According to r²SCAN, an extra Ir atom in amorphous GeSe2 (mean over cells' lowest sites) (remark: not checked against measurements; a learned potential made the glass; the guest binds to a flaw of the glass in some cells) has an ε(+/0) − Ev of 0.52 eV and an ε(0/-) − Ev of 0.63 eV. According to DD-RSH-CAM, a potassium-on-gallium substitution in monoclinic Ga2O3 (at the 4i position with 6 O nearest neighbours at 2.00 Å on average) (remark: the host's gap may be too wide) has an ε(0/-) − Ev of 2.61 eV and an Ec − ε(0/-) of 3.11 eV. According to PBEsol on r2SCAN geometries, an extra W atom in amorphous GeSe (mean over cells' lowest sites) (remark: not checked against measurements; a learned potential made the glass; inside a band) has an ε(6+/4+) − Ev of -0.31 eV and an ε(4+/3+) − Ev of -0.16 eV. At the HSEsol level, Mg on B's site in BN (space group F-43m) (in its lowest form at each charge) (remark: one charge would lose its carrier to a band; not checked against measurements) shows an ε(+/0) − Ev of -0.02 eV, a dε(+1/0)/dP, referenced to the VBM of 0 meV/GPa and a rate of change with pressure of EC − ET for the (+1/0) level of 4 meV/GPa. According to r2SCAN+rVV10 with HSE06 band edges + a polaron self-interaction correction, Sr on Al's site in AlSb (space group F-43m) (remark: spin-orbit coupling matters here, and is left out; may be too deep; a charge may not be stable; this method missed its lab check) has an ε(0/-) − Ev of 0.70 eV and an Ec − ε(0/-) of 1.05 eV. At the DD-RSH-CAM level, tantalum in an interstitial position in ordered In0.5Al0.5P (space group P-4m2, no. 115) (remark: a lower state may be missing; spin-orbit coupling matters here, and is left out; less sure for a partly filled d or f shell; a charge may not be stable; an unsure finite-size correction; this method missed its lab check) shows an ε(5+/4+) − Ev of 0.02 eV and an Ec − ε(5+/4+) of 2.36 eV. According to HISS, N on S's site in 2H-WS2 (space group P63/mmc) (net spin 1 μB at charge 0 and 0 μB at charge -1) (remark: this method missed its lab check) has an ε(0/-) − Ev of 0.17 eV and an Ec − ε(0/-) of 1.47 eV. According to DD-r2SCAN, a barium-on-hafnium substitution complexed with hydrogen in an interstitial position in monoclinic HfO2 (spin magnetic moments of 1 and 0 μB in charge states -2 and -3, respectively) (remark: one charge is never the lowest (negative U)) has an ε(2-/3-) − Ev of 2.96 eV and an Ec − ε(2-/3-) of 3.62 eV. At the DD-RSH-CAM level, a rhenium-on-zirconium substitution in ordered Hf0.5Zr0.5O2 (space group P2_1, no. 4) (ordered alloy) (remark: spin-orbit coupling matters here, and is left out; less sure for a partly filled d or f shell; a charge may not be stable) shows an ε(3+/2+) − Ev of 2.07 eV, an Ec − ε(3+/2+) of 4.65 eV, an ε(2+/+) − Ev of 2.29 eV and an Ec − ε(2+/+) of 4.43 eV. According to HSE06, Pt_Se point defect in suspended monolayer InSe (remark: such values missed their lab check) has an ε(0/-) − Ev of 2.56 eV, an Ec − ε(0/-) of -0.29 eV and a position of the 0/-1 defect transition level relative to E_vac of -3.87 eV. At the HSE06 level, Ga on Pb's site in rock-salt PbSe (space group Fm-3m) (remark: spin-orbit coupling matters here, and is left out; this method missed its lab check) shows an ε(+/-) − Ev of 0.48 eV and an Ec − ε(+/-) of 0.24 eV. At the HSE06 level, an interstitial atom of W sitting inside the free-standing WSi2N4 monolayer (remark: such values missed their lab check) shows an ε(2+/+) − Ev of -0.37 eV, an Ec − ε(2+/+) of 3.01 eV, a position of the +2/+1 defect transition level relative to E_vac of -5.85 eV, an ε(-/2-) − Ev of 2.96 eV, an Ec − ε(-/2-) of -0.32 eV and a position of the -1/-2 defect transition level relative to E_vac of -2.53 eV.